Simulation summary

When double perovskite Ba2MnWO6 (gap: HSE06, wavelength: 285, period: 100, width: 30, height: 150) is calculated with Meep, on r²SCAN+U with the gap of HSE06, the wire-grid PER at 285 nm is 0.4 dB and the transmittance of the wire-grid polariser at a wavelength of 285 nm is 98 %. When CrTiTaO6 in P42nm (gap: HSE06, wavelength: 285, period: 78, width: 23, height: 117) is calculated with Meep, on r²SCAN with the gap of HSE06, the wire-grid PER at 285 nm is 6.8 dB and the transmittance of the wire-grid polariser at a wavelength of 285 nm is 83 %.